DFT results

## CdZrSeO6 (P312)
LDA results
lowest optical phonon frequency at Γ (imaginary shown as negative): -39.87 cm⁻¹

## ordered MgSn0.5Ge0.5N2 (I-4)
B3LYP results
lowest optical phonon frequency at Γ (imaginary shown as negative): 208.6 cm⁻¹

## ordered W0.5Mo0.5S1.75Se0.25 (P3m1), -1.5% biaxial strain in the (0001) plane
rVV10 results
lowest optical phonon frequency at Γ (imaginary shown as negative): 17.00 cm⁻¹

## CoBiS (Pmn2_1)
HSE results
lowest optical phonon frequency at Γ (imaginary shown as negative): 91.03 cm⁻¹